Calculated properties

zinc-blende MgSe in F-43m, cubic / DFT-r2SCAN / density 3.26 g/cm³ / cohesive energy 3.59 eV/atom [observed: MgSe (phase not stated): cohesive energy 662 kJ/mol (heats of formation); MgSe (rock salt, Fm-3m): density 4.2 g/cm³]
HgSbAs in I212121, orthorhombic / rev-vdW-DF2 / density 7.64 g/cm³ / energy above competing phases 89 meV/atom / states at Fermi level 0.18 per eV per atom
Hf2Zr2O (hafnium zirconium oxide) in P-3, trigonal / DFT-r2SCAN / density 9.89 g/cm³ / energy above competing phases 0 meV/atom / cohesive energy 6.60 eV/atom / states at Fermi level 0.35 per eV per atom
A-site-ordered perovskite SrCu3Ru4O12 / DFT-r2SCAN / density 7.04 g/cm³ / energy above competing phases 0 meV/atom / cohesive energy 4.90 eV/atom / states at Fermi level 0.31 per eV per atom
C6H14N4 in C2/c, monoclinic / r2SCAN+rVV10 / density 1.21 g/cm³ / energy above competing phases 200 meV/atom / cohesive energy 4.16 eV/atom
NaNb6Se8 (sodium niobium selenide) in I-42m, tetragonal / DFT-r2SCAN / density 6.57 g/cm³ / energy above competing phases 463 meV/atom / cohesive energy 4.58 eV/atom / states at Fermi level 0.55 per eV per atom
CaCu5-type YFe5 in P6/mmm / DFT-r2SCAN / density 6.82 g/cm³ / energy above competing phases 21 meV/atom / cohesive energy 4.57 eV/atom / states at Fermi level 0.81 per eV per atom
K3NaRu2O8 (potassium sodium ruthenium oxide) in P-3m1, trigonal / DFT-r2SCAN / density 3.38 g/cm³ / energy above competing phases 26 meV/atom / cohesive energy 4.24 eV/atom
CaCu5-type YNi5 / DFT-r2SCAN / density 7.99 g/cm³ / energy above competing phases -29 meV/atom / cohesive energy 4.86 eV/atom / states at Fermi level 0.72 per eV per atom [observed: density 7.76 g/cm³ (CaCu5 type, X-ray density from lattice constants)]
AlTeI in Pnnm, orthorhombic / DFT-r2SCAN / density 3.95 g/cm³ / energy above competing phases -20 meV/atom / cohesive energy 3.05 eV/atom
Al2Se3 in Cc / DFT-r2SCAN / density 3.81 g/cm³ / cohesive energy 3.96 eV/atom [observed: density 3.91 g/cm³ (monoclinic); Al2Se3 (phase not stated): cohesive energy 3.93 eV per atom (heats of formation)]
MgZn4S5 in I-4 / r2SCAN+rVV10 / density 3.72 g/cm³ / energy above competing phases 19 meV/atom / cohesive energy 3.48 eV/atom
SmMnSi (samarium manganese silicide) in P4/nmm, tetragonal / DFT-r2SCAN / density 6.38 g/cm³ / energy above competing phases -56 meV/atom / states at Fermi level 0.27 per eV per atom
anti-K2NiF4-type Ca4P2O / DFT-r2SCAN / density 2.61 g/cm³ / energy above competing phases -34 meV/atom / cohesive energy 4.47 eV/atom
BaMg2RhH8 (barium magnesium rhodium hydride) in P42/mmc, tetragonal / DFT-r2SCAN / density 3.74 g/cm³ / energy above competing phases 4 meV/atom / cohesive energy 2.92 eV/atom / states at Fermi level 0.11 per eV per atom
Sr2RhNbO6 (strontium rhodium niobium oxide) in R-3, rhombohedral / DFT-r2SCAN / density 6.20 g/cm³ / energy above competing phases -35 meV/atom / cohesive energy 5.93 eV/atom
Rb3ScF6 in Fm-3m / DFT-r2SCAN / density 3.48 g/cm³ / energy above competing phases 30 meV/atom / cohesive energy 4.67 eV/atom
Rb2Na4Co2O5 (rubidium sodium cobalt oxide) in P42/mnm, tetragonal / r2SCAN+rVV10 / density 3.75 g/cm³ / energy above competing phases -14 meV/atom / cohesive energy 3.75 eV/atom
BaSi2O2N2 in Pbcn, orthorhombic / r2SCAN+rVV10 / density 4.59 g/cm³ / energy above competing phases -8 meV/atom / cohesive energy 6.23 eV/atom
Ti2In2N (titanium indium nitride) in P63/mmc, hexagonal / DFT-r2SCAN / density 6.85 g/cm³ / energy above competing phases 32 meV/atom / cohesive energy 4.73 eV/atom / states at Fermi level 0.57 per eV per atom
YAsO in P4/nmm, tetragonal / r2SCAN+rVV10 / density 6.26 g/cm³ / energy above competing phases 199 meV/atom / cohesive energy 5.80 eV/atom / states at Fermi level 0.08 per eV per atom
Ag2MoO4 (silver molybdenum oxide) in Fd-3m, cubic / DFT-r2SCAN / density 6.21 g/cm³ / energy above competing phases -25 meV/atom / cohesive energy 4.56 eV/atom [observed: density 6.18 g/cm³]
ThOTe in P4/nmm / DFT-r2SCAN / density 8.52 g/cm³ / energy above competing phases -92 meV/atom / cohesive energy 6.57 eV/atom [observed: density 9.72 g/cm³ (PbFCl type, X-ray density, X-ray diffraction)]
Si2TeSe in R-3m, rhombohedral / DFT-r2SCAN / density 4.92 g/cm³ / energy above competing phases 484 meV/atom / cohesive energy 3.30 eV/atom / states at Fermi level 0.08 per eV per atom